GGA-PBEsol run on Ba2InGa7 (space group P-4m2), neutral indium-on-gallium antisite defect (In_Ga) (site 2 of 5), calculated in a cell of 30 atoms finished: D(E) averaged from about 0.4 eV below to about 0.4 eV above EF = 0.276 states/eV per atom